{"formula": "amorphous 3:2:1 indium-gallium-zinc oxide", "case": "In atom (bonded to 6 O; 2.71 Å from the defect) at interstitial H (charge -1; as a hydroxyl; nearest metals Zn at 2.3 Å, Ga at 2.5 Å, In at 2.7 Å, In at 2.7 Å and In at 2.7 Å)", "xc": "DFT (r2SCAN)", "remark": "not checked against measurements; a learned potential made the glass; it may ionize in a larger cell; metals trap two of the electrons, and in HSE06 such forms are almost never as stable as charge +1; includes a lasting rearrangement of the glass; without the cell's charged background, about 0.2 eV higher per unit of positive charge; with the core hole its sign may differ", "initial-state In 1s binding-energy shift (relative to its element's mean in the defect-free film) [eV]": 0.32, "initial-state In 1s binding-energy shift (relative to the same atom without the defect) [eV]": 0.13}
{"formula": "underdense amorphous InGaZnO4 of density 5.53 g/cm³", "case": "In atom (neighbours O at 2.07, 2.09, 2.10, 2.14 and 2.20 Å; nearest metal In at 3.27 Å), defect-free, quenched sample 8", "xc": "DFT (r2SCAN)", "remark": "not checked against measurements; a learned potential made the glass", "initial-state In 1s binding-energy shift (relative to its element's mean in the defect-free film) [eV]": -0.06}
{"formula": "a-InZnO (In:Zn = 1:1)", "case": "In atom (bonded to 6 O; 3.18 Å from the defect) at an O vacancy holding two H (charge +2; as one H on metal and a hydroxyl; the missing O was bonded to 2 In and 1 Zn; nearest metals Zn at 1.9 Å, In at 2.0 Å, In at 2.3 Å, In at 3.2 Å and In at 3.4 Å)", "xc": "DFT (r2SCAN)", "remark": "not checked against measurements; a learned potential made the glass; without the cell's charged background, about 0.2 eV higher per unit of positive charge; with the core hole its sign may differ", "initial-state In 1s binding-energy shift (relative to its element's mean in the defect-free film) [eV]": 0.22, "initial-state In 1s binding-energy shift (relative to the same atom without the defect) [eV]": 0.43}
{"formula": "amorphous In-Ga-Zn oxide (In:Ga:Zn = 1:3:2)", "case": "In atom (bonded to 5 O; 3.69 Å from the defect) at interstitial H (charge -1; as H on metal; nearest metals Zn at 1.6 Å, Ga at 2.2 Å, Zn at 2.7 Å, Ga at 2.9 Å and In at 3.0 Å)", "xc": "DFT (r2SCAN)", "remark": "not checked against measurements; a learned potential made the glass; usually not the lowest form at this charge; without the cell's charged background, about 0.2 eV higher per unit of positive charge; with the core hole its sign may differ", "initial-state In 1s binding-energy shift (relative to its element's mean in the defect-free film) [eV]": 0.55, "initial-state In 1s binding-energy shift (relative to the same atom without the defect) [eV]": 0.22}
{"formula": "amorphous 4:2:3 indium-gallium-zinc oxide", "case": "In atom (with a share of the trapped electrons; neighbours O at 2.06, 2.21 and 2.24 Å; nearest metal In at 2.84 Å; 4.22 Å from the defect) at interstitial H (charge -1; as a hydroxyl; nearest metals Zn at 2.4 Å, In at 2.6 Å, In at 2.6 Å, In at 3.0 Å and In at 3.0 Å)", "xc": "DFT (r2SCAN)", "remark": "not checked against measurements; a learned potential made the glass; it may ionize in a larger cell; metals trap two of the electrons, and in HSE06 such forms are almost never as stable as charge +1; includes a lasting rearrangement of the glass; without the cell's charged background, about 0.2 eV higher per unit of positive charge; with the core hole its sign may differ", "initial-state In 1s binding-energy shift (relative to its element's mean in the defect-free film) [eV]": 0.23, "initial-state In 1s binding-energy shift (relative to the same atom without the defect) [eV]": -0.10}
{"formula": "amorphous In-Ga-Zn oxide (In:Ga:Zn = 4:1:1)", "case": "In atom (with a share of the trapped electrons; neighbours O at 2.07, 2.10, 2.30 and 2.43 Å; nearest metal Ga at 2.80 Å; 1.67 Å from the defect) at an O vacancy (charge 0; the missing O was bonded to 1 In, 1 Ga and 2 Zn; nearest metals Ga at 1.6 Å, In at 1.7 Å, Zn at 2.4 Å, Zn at 2.5 Å and Zn at 3.5 Å)", "xc": "DFT (r2SCAN)", "remark": "not checked against measurements; a learned potential made the glass; with the core hole its sign may differ", "initial-state In 1s binding-energy shift (relative to its element's mean in the defect-free film) [eV]": 0.22, "initial-state In 1s binding-energy shift (relative to the same atom without the defect) [eV]": 0.62}
{"formula": "a-InZnO (In:Zn = 2:1)", "case": "In atom (bonded to 5 O; 3.50 Å from the defect) (the higher in shift of 2 such) at interstitial H (charge -1; as H on metal; nearest metals Zn at 1.6 Å, Zn at 1.7 Å, In at 3.0 Å, Zn at 3.3 Å and In at 3.4 Å)", "xc": "DFT (r2SCAN)", "remark": "not checked against measurements; a learned potential made the glass; usually not the lowest form at this charge; without the cell's charged background, about 0.2 eV higher per unit of positive charge; with the core hole its sign may differ", "initial-state In 1s binding-energy shift (relative to its element's mean in the defect-free film) [eV]": 0.55, "initial-state In 1s binding-energy shift (relative to the same atom without the defect) [eV]": 0.16}
{"formula": "a-InGaO (In:Ga = 3:1)", "case": "In atom (bonded to 6 O; to 5 O without the defect; 3.92 Å from the defect) at interstitial H (charge -1; as H on metal; nearest metals Ga at 1.5 Å, In at 2.3 Å, In at 2.5 Å, In at 3.3 Å and Ga at 3.4 Å)", "xc": "DFT (r2SCAN)", "remark": "not checked against measurements; a learned potential made the glass; usually not the lowest form at this charge; includes a lasting rearrangement of the glass; without the cell's charged background, about 0.2 eV higher per unit of positive charge; with the core hole its sign may differ", "initial-state In 1s binding-energy shift (relative to its element's mean in the defect-free film) [eV]": -0.09, "initial-state In 1s binding-energy shift (relative to the same atom without the defect) [eV]": -0.14}
{"formula": "amorphous In-Ga-Zn oxide (In:Ga:Zn = 2:1:2)", "case": "In atom (bonded to 5 O; 3.74 Å from the defect) at an O vacancy (charge +2; the missing O was bonded to 1 In, 1 Ga and 1 Zn; nearest metals Zn at 2.3 Å, Ga at 2.7 Å, In at 3.0 Å, In at 3.1 Å and Ga at 3.4 Å)", "xc": "DFT (r2SCAN)", "remark": "not checked against measurements; a learned potential made the glass; without the cell's charged background, about 0.2 eV higher per unit of positive charge; with the core hole its sign may differ", "initial-state In 1s binding-energy shift (relative to its element's mean in the defect-free film) [eV]": -0.58, "initial-state In 1s binding-energy shift (relative to the same atom without the defect) [eV]": -0.05}
{"formula": "amorphous In-Ga-Zn oxide (In:Ga:Zn = 2:2:1)", "case": "In atom (bonded to 6 O; 2.70 Å from the defect) at interstitial H (charge -1; as a hydroxyl; nearest metals Ga at 2.7 Å, In at 2.7 Å, In at 2.8 Å, In at 2.9 Å and In at 3.1 Å)", "xc": "DFT (r2SCAN)", "remark": "not checked against measurements; a learned potential made the glass; metals trap two of the electrons, and in HSE06 such forms are almost never as stable as charge +1; without the cell's charged background, about 0.2 eV higher per unit of positive charge; with the core hole its sign may differ", "initial-state In 1s binding-energy shift (relative to its element's mean in the defect-free film) [eV]": -0.07, "initial-state In 1s binding-energy shift (relative to the same atom without the defect) [eV]": 0.27}
{"formula": "a-InGaO (In:Ga = 1:5)", "case": "In atom (neighbours O at 2.00, 2.02, 2.13, 2.22, 2.55 and 2.57 Å; nearest metal Ga at 3.17 Å), defect-free, quenched sample 2", "xc": "DFT (r2SCAN)", "remark": "not checked against measurements; a learned potential made the glass", "initial-state In 1s binding-energy shift (relative to its element's mean in the defect-free film) [eV]": 0.06}
{"formula": "amorphous 5:1:6 indium-gallium-zinc oxide", "case": "In atom (bonded to 6 O; 3.59 Å from the defect) at an O vacancy holding two H (charge 0; as two H on metals; the missing O was bonded to 1 In, 1 Ga and 1 Zn; nearest metals Zn at 1.9 Å, Ga at 1.9 Å, In at 2.3 Å, Zn at 3.4 Å and Zn at 3.5 Å)", "xc": "DFT (r2SCAN)", "remark": "not checked against measurements; a learned potential made the glass; with the core hole its sign may differ", "initial-state In 1s binding-energy shift (relative to its element's mean in the defect-free film) [eV]": 0.21, "initial-state In 1s binding-energy shift (relative to the same atom without the defect) [eV]": 0.06}